BaIrSiO6 (P312, no. 149); MN15-L; DOS within ~0.2 eV of EF: 0.125 states/eV per atom; electron spin polarization in an energy window around EF: 66.32 %; highest spin moment of any atom: 1.713 Bohr magnetons